Simulation summary

Calculations on K3V5O14 (P31m) with r2SCAN+rVV10 yield a formation energy of -2.6 eV per atom.